First-principles data

Q: What does DFT-r2SCAN give for CaAu2S2 (I4_1/amd)?
A: The quadrupole coupling size (Au) is 610 MHz and the highest NQR line (Au) is 312 MHz.

Task: estimate the DFT-r2SCAN result for BaMg2AgAu (I4mm).
Answer: quadrupole coupling size (Au) 160 MHz and highest NQR line (Au) 79.8 MHz

Q: What does DFT-r2SCAN give for La8CoPd2 (C2/m)?
A: The quadrupole coupling size (Pd) is 153 MHz and the highest NQR line (Pd) is 45.0 MHz.

Q: What does r²SCAN+rVV10 give for Ca2LaIr (Cmcm)?
A: The quadrupole coupling size (La) is 3.65 MHz, the highest NQR line (La) is 0.767 MHz, the field gradient Vzz (Ir) is -27.1 ×10²¹ V/m², the field gradient's asymmetry (Ir) is 0.47, the quadrupole coupling size (Ir) is 536 MHz and the highest NQR line (Ir) is 278 MHz.

Task: estimate the r²SCAN+U result for NiIrF6 (R-3).
Answer: quadrupole coupling size (Ir) 869 MHz and highest NQR line (Ir) 435 MHz

Q: What does DFT-r2SCAN give for MgAu2Zn2 (I4/mmm)?
A: The quadrupole coupling size (Au) is 461 MHz and the highest NQR line (Au) is 230 MHz.

Task: estimate the DFT-r2SCAN result for Ca2AuIn (P4/mmm).
Answer: quadrupole coupling size (Au) 20.3 MHz and highest NQR line (Au) 10.2 MHz

Task: estimate the DFT-r2SCAN result for Sr2NiIrGa4 (Amm2).
Answer: quadrupole coupling size (Ir) 376 MHz and highest NQR line (Ir) 190 MHz

Task: estimate the DFT-r2SCAN result for CaMg4Ir (Pmma).
Answer: quadrupole coupling size (Ir) 149 MHz and highest NQR line (Ir) 74.7 MHz

Q: What does DFT-r2SCAN give for TmIr3B2 (P6/mmm)?
A: The quadrupole coupling size (B) is 0.334 MHz and the highest NQR line (B) is 0.167 MHz.

Task: estimate the DFT-r2SCAN result for CrB-type ThIr.
Answer: quadrupole coupling size (Ir) 507 MHz and highest NQR line (Ir) 270 MHz

Q: What does DFT-r2SCAN give for Pt3CuAu2 (P-3m1)?
A: The quadrupole coupling size (Au) is 8.14 MHz and the highest NQR line (Au) is 4.07 MHz.